Simulation summary

r²SCAN+rVV10 predicts that the reaction O-H* + HfCpCl3 → O-HfCl3* + CpH (HfCpCl3 = trichloro(cyclopentadienyl)hafnium) at a full inhibitor layer of acetic acid (bound by AcOH + OH* → C2H3O2* + H2O; 6.7 per nm²), less one molecule per cell, on a-HfO2 with an OH site density of 6.7 sites/nm² (1.19 nm² of surface per supercell) (remark: a surface atom is drawn up, over an unknown barrier; an unconfirmed saddle; one patch of a glass that a learned potential made) has a Bader charge of the reacting O atom at the transition state of -1.27 e, a Bader charge of the reacting H atom at the transition state of 0.48 e, a Bader charge of the reacting Hf atom at the transition state of 2.60 e and a Bader charge of the reacting C atom at the transition state of -0.19 e. rev-vdW-DF2//r²SCAN+rVV10 predicts that the reaction [C6H6N]* + ZrCp(NMe2)3 → NMe2* + [C6H6N]Zr(C5H5)(NMe2)2* (ZrCp(NMe2)3 = (cyclopentadienyl)tris(dimethylamido)zirconium) at a full inhibitor layer of aniline (bound by aniline → C6H6N* + ½ H2; 4.5 per nm²), less one molecule per cell, on bare TiN(100) (1.78 nm² cell) (remark: not checked against measurements; a product has no bond to the surface, and might desorb; other bonds change too) has a reaction energy (from the separated reactants to the adsorbed products) of -0.54 eV. transition-state theory on ωB97M-V//r²SCAN+rVV10 gives the reaction C-H* + RuO4 → C-(RuO4·H)* on (101) face of α-cristobalite (SiO2) bearing 4.9 OCH3 groups per square nanometer (in-plane cell area 1.63 nm², pressure of the gas 10 Pa) (remark: r2SCAN+rVV10 missed its lab check on sticking probabilities; its electronic state is in doubt) a log10 of the net rate per site in s⁻¹, ignoring competing reactions (150 °C) of -6.2, a log10 of the net rate per site in s⁻¹, ignoring competing reactions (250 °C) of -5.1, a log10 of the net rate per site in s⁻¹, ignoring competing reactions (350 °C) of -4.3 and a log10 of the net rate per site in s⁻¹, ignoring competing reactions (450 °C) of -3.7.